{"formula": "ordered Ge₀.₂₅Si₀.₇₅", "sg": "P3m1", "case": "neutral Si vacancy defect (Vac_Si) (site 4 of 6), Ge-rich case, periodic cell with 32 atoms", "xc": "r2SCAN meta-GGA", "remark": "doubtful: this method may have relaxed the cell to another structure than the given one", "formation enthalpy [eV]": 3.13}
{"formula": "Ca₃Mg₄", "sg": "P6₃/m", "case": "neutral interstitial Ca (Caᵢ), Mg-rich case, periodic cell with 28 atoms", "xc": "DFT-LDA", "remark": "doubtful: it includes the strain energy of another functional's geometry", "formation enthalpy [eV]": 0.70}
{"formula": "CaLa₄Te₅", "sg": "I4/mmm", "case": "neutral La antisite on the Ca site (La_Ca), vs. pure elements, 50 atoms/cell", "xc": "r2SCAN meta-GGA", "formation enthalpy [eV]": 0.12}
{"formula": "PdAu₂Cu₄Sn₅", "sg": "P3m1", "case": "neutral Pd antisite on the Cu site (Pd_Cu) (site 3 of 4), vs. pure elements, 36 atoms/cell", "xc": "PET-MAD-S 1.6 (machine-learned potential)", "formation enthalpy [eV]": -0.31}
{"formula": "InGa₄AlSb₆", "sg": "Cm", "case": "neutral Ga vacancy defect (Vac_Ga) (site 2 of 2), vs. pure elements, 36 atoms/cell", "xc": "DFT (PBEsol)", "remark": "doubtful", "formation enthalpy [eV]": 1.73}
{"formula": "Ag₃Al", "sg": "C2/c", "case": "neutral Al antisite on the Ag site (Al_Ag) (next to 9 Ag and 3 Al), Ag-rich case, periodic cell with 32 atoms", "xc": "HSE06 hybrid DFT", "remark": "doubtful: it includes the strain energy of another functional's geometry", "formation enthalpy [eV]": 0.10}
{"formula": "Ni2Cu5Al", "sg": "Pbam", "case": "neutral Cu vacancy (site 3 of 3), 32-atom cell, from the pure elements", "xc": "HSE06 hybrid DFT", "remark": "doubtful: it includes the strain energy of another functional's geometry", "formation enthalpy [eV]": 1.11}
{"formula": "CaNi₄Al₈", "sg": "C2/m", "case": "neutral Ca antisite on the Ni site (Ca_Ni), vs. pure elements, 26 atoms/cell", "xc": "optB88-vdW", "remark": "doubtful: it includes the strain energy of another functional's geometry", "formation enthalpy [eV]": 4.52}
{"formula": "LaIrCu", "sg": "C2/m", "case": "neutral Ir vacancy defect (Vac_Ir), vs. pure elements, 36 atoms/cell", "xc": "optPBE-vdW", "remark": "doubtful: it includes the strain energy of another functional's geometry", "formation enthalpy [eV]": 2.09}
{"formula": "Zr₂RuGe₂", "sg": "P4/mbm", "case": "neutral interstitial Ru (Ruᵢ), vs. pure elements, 30 atoms/cell", "xc": "DFT (PBEsol)", "formation enthalpy [eV]": 1.42}
{"formula": "ordered Sn₀.₅Ge₀.₂₅Si₀.₂₅", "sg": "Pm", "case": "neutral Sn vacancy defect (Vac_Sn) (site 3 of 6), vs. pure elements, 24 atoms/cell", "xc": "DFT-LDA", "remark": "doubtful: it includes the strain energy of another functional's geometry", "formation enthalpy [eV]": 2.25}
{"formula": "SrNi₂Si₂N", "sg": "I4/mmm", "case": "neutral N vacancy defect (Vac_N), vs. pure elements, 30 atoms/cell", "xc": "DFT (PBEsol)", "formation enthalpy [eV]": 2.56}
{"formula": "TiTcPtAl", "sg": "F4̄3m", "case": "neutral Pt vacancy defect (Vac_Pt), vs. pure elements, 32 atoms/cell", "xc": "WC", "remark": "doubtful: it includes the strain energy of another functional's geometry", "formation enthalpy [eV]": 4.40}
{"formula": "ScAgSn2Se4", "sg": "P2/m", "case": "neutral Sc-on-Sn antisite (site 2 of 2), 32-atom cell, from the pure elements", "xc": "DFT (PBEsol)", "formation enthalpy [eV]": -2.48}
{"formula": "Ba₂AuSi", "sg": "R3m", "case": "neutral Au vacancy defect (Vac_Au), vs. pure elements, 28 atoms/cell", "xc": "r2SCAN+SOC", "remark": "doubtful: it includes the strain energy of another functional's geometry", "formation enthalpy [eV]": 1.84}
{"formula": "ordered InP₀.₆Sb₀.₄", "sg": "C2", "case": "neutral Sb vacancy defect (Vac_Sb), vs. pure elements, 30 atoms/cell", "xc": "r2SCAN+SOC", "remark": "doubtful: it includes the strain energy of another functional's geometry", "formation enthalpy [eV]": 2.75}